DFT results

| Formula | Symmetry | Case | Method | Remark | Result | experimental value |
|---|---|---|---|---|---|---|
| Zr4O5N2 | Cm, No. 8 | - | r2SCAN+rVV10 | - | magnetic moment per atom 0.0 μB/atom | - |
| SrYScTe4 | Pnma | (100) surface, slab: large | the study of adsorption in HSE06 (starting from r2SCAN's structures) | - | ΔE_ads(CO) at the HSE06 level -0.55 eV | - |
| C14 Laves phase BaMg2 | - | - | r2SCANh | - | calculated band gap 0.0 eV | - |
| NaPt2Se3 | P63mc, No. 186 | - | r2SCAN with spin-orbit coupling | - | spin splitting at the top of the valence band with the r2SCAN meta-GGA 81 meV; r2SCAN k-linear spin-splitting coefficient at the VBM 0.44 eV Å; relative weight of the Rashba component in the r2SCAN valence-band-edge spin texture 57 %; r²SCAN VB-edge uniaxial spin fraction 99 %; overall single-axis fraction of the VBM spin texture (r2SCAN) 50 % | - |
| Pr2Mo2C3 | P21/c, No. 14 | - | r²SCAN | - | bulk modulus 152 GPa | - |
| Cu2GaTe3 | Imm2 | - | r2SCAN+rVV10 | - | magnetic moment per atom 0.0 μB/atom | - |
| GdV2O4 | Fddd, No. 70 | - | r2SCAN+U+rVV10 | - | maximum magnetic moment on an individual atom 6.83 μ_B; net magnetization 0.00 T; energy of the lowest non-ferromagnetic order relative to the ferromagnetic state -70 meV per magnetic atom | - |
| BaAu2Sb2 | P21/m, No. 11 | - | r2SCAN+rVV10 | - | magnetic moment per atom 0.0 μB/atom | - |
| YZr2N3 | I4/mmm | interstitial F | r²SCAN | - | binding energy of an extra fluorine atom to the host lattice 1.68 eV; relaxation volume Ω_rel of an interstitial fluorine atom 12.4 Å^3; net spin moment change of the simulation cell after inserting one fluorine atom 0.00 μ_B | - |
| BaMg4Ge2 | P42/mnm, No. 136 | - | GGA-PBEsol | - | shear modulus 30 GPa; E-modulus 74 GPa | - |
| La2W3O12 | C2/c, No. 15 | - | HSE | - | calculated Eg (direct) 5.47 eV; D_calc 6.50 g/cc; E_hull (compound itself excluded from the hull) -19 meV per atom | density 6570 kg/m³ |
| HoTaN2 | Pnma, No. 62 | - | r²SCAN | 4f moments left out | magnetic moment per atom 0.0 μB/atom | - |
| SrZnSiS4 | Ama2, No. 40 | - | an estimate of Ce³⁺'s light (r2SCAN+U ΔSCF and a learned potential's force constants, scaled to measurement) | - | estimated Eem (Ce³⁺, 5d→4f) 3.00 eV | - |
| Sr2PdO3 | Immm, No. 71 | - | r²SCAN | - | D_calc 6.05 g/cc; E_hull (compound itself excluded from the hull) -39 meV per atom; energy of cohesion 4.97 eV per atom | density 6.06 g/cm³ (X-ray density, X-ray powder diffraction) |
| KCu2AsS3 | P-1, No. 2 | - | a fit to the RPA's screening (on r2SCAN's bands) | - | screening parameter 1.24 Å⁻¹ | - |
| La3InN | Cmcm, No. 63 | (011) surface | r²SCAN | - | work function φ 2.7 eV | - |